Compound & System & Functional & Remark & Solute-to-nearest-C distance for the P solute [Å] & Solute-to-nearest-Cu distance for the P solute [Å] & Bader charge on the P solute atom [e] & Voronoi polyhedral volume of the P solute atom [Å^3] \\
\hline
interfacial P at coincident Cu(111)/3C-SiC(-1-1-1) (C-terminated) & site of lowest segregation energy, one solute atom per 0.72 nm², near-coincidence match of 13:9 surface cells, in-plane rotation 13.9°, misfit accommodated by straining SiC -1.4% and -1.4% & DFT-r2SCAN & an idealized interface, with no sites tried inside the SiC & 1.85 & 2.51 & 0.00 & 11.2 \\